Calculated properties

formula & space group & system & theory & remark & substitution energy E$_{sub}$ [eV] \\
\hline
monoclinic In$_{5}$P$_{4}$As & Cm & substitutional Ge on the P site (GeP) (site 3 of 4), 1 in 12 & GGA-PBEsol & doubtful & 1.2 \\
Sn2Ge5Si & P3m1 & Sb substituting for Si, 1 in 4 & GGA-PBEsol & doubtful & 0.3 \\
monoclinic AlAg & P2/m & substitutional Zn on the Ag site (ZnAg) (next to 10 Ag and 2 Al), 1 in 16 & PET-MAD-S 1.6 (machine-learned potential) & - & 0.0 \\
monoclinic Sn$_{2}$Zr$_{2}$S$_{5}$Se$_{3}$ & Cm & substitutional Cl on the S site (ClS) (site 2 of 3), 1 in 10 & GGA-PBEsol & - & -1.0 \\
trigonal CdZnSe$_{2}$ & P3m1 & substitutional Al on the Zn site (AlZn) (site 1 of 2), 1 in 8 & r²SCAN & doubtful & 0.9 \\
NaBiTi2O6 & C2/m & N substituting for O (3-fold site), 1 in 18 & GGA-PBE & - & 5.0 \\
tetragonal LiCu$_{2}$Ni & P4/mmm & substitutional Ga on the Li site (GaLi), 1 in 8 & r²SCAN+rVV10 & - & -1.3 \\
triclinic Si$_{4}$Ge$_{3}$Sn & P1 & substitutional Ga on the Sn site (GaSn), 1 in 4 & GGA-PBE & - & -0.1 \\
orthorhombic GeSi$_{3}$ & Pmm2 & substitutional In on the Si site (InSi) (site 2 of 3), under +1% of biaxial strain in the (100) plane ({110} on the underlying cubic axes), 1 in 24 & DFT-LDA & doubtful: it includes the strain energy of another functional's geometry & 1.0 \\
rhombohedral PbCdSTe & R3m & substitutional Al on the Pb site (AlPb), 1 in 7 & optB88-vdW & doubtful & -0.3 \\
monoclinic MgSnO$_{2}$ & P2$_{1}$/m & substitutional Sb on the Sn site (SbSn), 1 in 8 & r²SCAN & doubtful: it includes the strain energy of another functional's geometry & 1.5 \\
D022 titanium trialuminide & - & substitutional Zr on the Ti site (ZrTi), 1 in 9 & r²SCAN & - & -0.1 \\
tetragonal Zr$_{2}$N & P4$_{2}$/mnm & substitutional P on the N site (PN), 1 in 8 & MACE-MPA-0 (machine-learned potential) & - & 1.8 \\
rhombohedral InAlGaScO$_{6}$ & R3 & substitutional Mg on the Sc site (MgSc), 1 in 4 & DFT-LDA & - & 4.6 \\
rocksalt sodium fluoride & Fm$\bar{3}$m & substitutional Cl on the F site (ClF), 1 in 16 & GGA-PBE & doubtful: it includes the strain energy of another functional's geometry & 2.4 \\
Mg2SnPCl3 & P4/mmm & S substituting for P, 1 in 4 & DFT-LDA & - & -0.5 \\